formula & symmetry & functional & result \\
\hline
NiHg2Cs2Br8 & No. 12 & r2SCAN+rVV10 & mass density 5.36 g/cm^3; energy above the convex hull of competing phases 72 meV per atom; E_coh 2.53 eV/atom \\
SnGaCo & No. 216 & r²SCAN & mass density 8.09 g/cm^3; energy above the convex hull of competing phases 127 meV per atom; E_coh 3.61 eV/atom; density of states at the Fermi level 0.64 per eV per atom \\
VLiOF4 & No. 2 & r²SCAN & mass density 3.05 g/cm^3; energy above the convex hull of competing phases 81 meV per atom; E_coh 4.71 eV/atom \\
Sc6O5 & C2/m & r2SCAN+rVV10 & mass density 4.40 g/cm^3; energy above the convex hull of competing phases 56 meV per atom; E_coh 6.51 eV/atom; density of states at the Fermi level 0.47 per eV per atom \\
KSnSO4F & No. 2 & r2SCAN+rVV10 & mass density 3.58 g/cm^3; energy above the convex hull of competing phases 71 meV per atom; E_coh 4.39 eV/atom \\
AlPt2Mg4Si & No. 187 & r²SCAN & mass density 6.52 g/cm^3; energy above the convex hull of competing phases -13 meV per atom; E_coh 4.03 eV/atom; density of states at the Fermi level 0.15 per eV per atom \\
Mn3N4 & Pnma & r²SCAN & mass density 5.49 g/cm^3; energy above the convex hull of competing phases 185 meV per atom; E_coh 4.44 eV/atom; density of states at the Fermi level 0.19 per eV per atom \\
Y3Mg5 & Cmmm & r²SCAN & mass density 3.05 g/cm^3; energy above the convex hull of competing phases 25 meV per atom; E_coh 2.71 eV/atom; density of states at the Fermi level 0.68 per eV per atom \\